[r²SCAN+rVV10] Zr(NMe2)4 adsorbed on TiN(111), with a full layer of O in the places of the next N, and H on one O in three, molecular adsorption, coverage 0.62 nm⁻² (remark: an idealized termination; at best metastable, as a reacted form is lower in r2SCAN+rVV10): net atoms-in-molecules (Bader) charge on the adsorbate = 0.02 e, adsorption-induced work function change = 0.16 eV